{"compound": "Ti2SiGe", "space_group": "C2/m", "system": "neutral Si-on-Ge antisite, under +2.4% of biaxial strain in the (001) plane (on the ordered crystal's own axes), 36-atom cell, from the pure elements", "method": "SevenNet-0 (machine-learned potential)", "defect formation enthalpy ΔH_f [eV]": -1.27}
{"compound": "Mg4GeSiO8", "space_group": "P3m1, trigonal", "system": "neutral oxygen monovacancy (site 3 of 4), 28-atom supercell, referenced to the pure elements", "method": "SevenNet-0 (machine-learned potential)", "defect formation enthalpy ΔH_f [eV]": 4.49}